Formula & Space group & Functional & Remark & Energy relative to the composition-weighted average of Pd$_{2}$In and Pt$_{2}$In in their C2/m forms [meV/atom] \\
\hline
PdPt$_{7}$In$_{4}$ & P-1 & vdW-DF-cx & doubtful: it includes the strain energy of another functional's geometry & -8.879 \\